formula; symmetry; case; method; result
monoclinic GaTe; C2/m; sheet, 2 layers; PBE+D3(BJ); cleavage energy 0.35 J/m²
Bi₂Sb₂Se₅Te; Pm; -; PET-OMAD-S+D3(BJ) (machine-learned potential); bulk modulus 47 GPa